{"compound": "YHf2N3 (yttrium hafnium nitride)", "space_group": "No. 164", "system": "(10-11) facet", "method": "PBEsol", "specific surface energy [J m-2]": 2.07}
{"compound": "intermetallic NiOs(201)", "space_group": "No. 123", "system": "NSP calculation", "method": "r2SCAN", "specific surface energy [J m-2]": 2.67}
{"compound": "PbSnTe2 (lead tin telluride)", "space_group": "No. 166", "system": "(10-17) facet", "method": "r2SCAN", "specific surface energy [J m-2]": 0.23}
{"compound": "TiAl4C4 (titanium aluminum carbide)", "space_group": "No. 164", "system": "(0001) facet", "method": "r2SCAN", "specific surface energy [J m-2]": 1.17}
{"compound": "D88 Zr5Si3(10-10)", "method": "r2SCAN+rVV10", "specific surface energy [J m-2]": 2.37}
{"compound": "Zr2GeTe(20-21)", "space_group": "No. 194", "method": "r2SCAN", "specific surface energy [J m-2]": 1.22}
{"compound": "Ta11WSi24 (tantalum tungsten silicide)", "space_group": "No. 5", "system": "(021) facet", "method": "r2SCAN", "specific surface energy [J m-2]": 2.23}
{"compound": "intermetallic Fe13Ni3(100)", "space_group": "No. 38", "method": "r2SCAN", "specific surface energy [J m-2]": 2.53}
{"compound": "Cu3Pd13S7 (copper palladium sulfide)", "space_group": "No. 160", "system": "(11-20) facet", "method": "RPBE", "specific surface energy [J m-2]": 0.66}
{"compound": "intermetallic Ba2AgZn3(101)", "space_group": "No. 8", "method": "r2SCAN", "specific surface energy [J m-2]": 0.37}
{"compound": "SiSe2", "space_group": "P21/c", "system": "(100) surface", "method": "r2SCAN+rVV10", "specific surface energy [J m-2]": 0.12}
{"compound": "Y8Sc7InO24 (yttrium scandium indium oxide)", "space_group": "No. 2", "system": "(1-10) facet", "method": "r2SCAN", "specific surface energy [J m-2]": 1.45}
{"compound": "PtPb2", "space_group": "I4/mcm", "system": "(211) surface", "method": "r2SCAN+rVV10", "specific surface energy [J m-2]": 0.64}
{"compound": "WAlB (tungsten aluminum boride)", "space_group": "No. 63", "system": "(010) facet", "method": "r2SCAN", "specific surface energy [J m-2]": 2.13}
{"compound": "DyCu2Ge2 (dysprosium copper germanide)", "space_group": "No. 139", "system": "(104) facet", "method": "PBEsol", "specific surface energy [J m-2]": 1.25}
{"compound": "intermetallic TaVW(103)", "space_group": "No. 129", "method": "r2SCAN", "specific surface energy [J m-2]": 2.83}